First-principles data

Crystal; Space group; Method; Theoretical lowest direct bandgap [eV]; Hole conductivity effective mass (directional harmonic mean) [m_0]
CdHg2Se5Zn2; R3m, rhombohedral; HSE06; 0.815; 0.184